DFT results

| Formula | Case | Functional | Remark | AIM atomic charge of the reacting O at the TS geometry [e] | AIM atomic charge of the reacting Si at the TS geometry [e] | AIM atomic charge of the reacting Cl at the TS geometry [e] | AIM atomic charge of the reacting H at the TS geometry [e] |
|---|---|---|---|---|---|---|---|
| α-quartz SiO2(0001) with 9.7 F per nm² | etch step (*O)2SiF2 + HCl(g) → (*O)SiClF2 + *OH (HCl breaking the Si-O back bond), 1.44 nm² cell | r2SCAN+rVV10 | charges from the smooth valence density | -1.55 | 3.23 | -0.65 | 0.62 |